compound & space group & case & theory & calculated electronic band gap [eV] \\
\hline
GaAlPAs & Pmm2 & at 3 GPa & M08-SO & 3.5 \\
HS$_2$Ta & R3m & - & HSE06+D3(BJ) & 2.6 \\